Simulation summary

r2SCAN+rVV10 run on YHSe (P-6m2, no. 187), (10-11) face, another termination (remark: may be polar) finished: surface energy γ = 1.72 J m-2
PBE run on ordered Ba0.5Ca1.5Sb (P4/nmm, no. 129), (001) face finished: surface energy γ = 0.25 J m-2
r2SCAN+D4 run on CuXeI (P4/nmm), (102) surface finished: surface energy γ = 0.10 J m-2
r2SCAN+rVV10 run on Ga2Zr2CsTe2 (I4/mmm, no. 139), (001) face, another termination finished: surface energy γ = 0.77 J m-2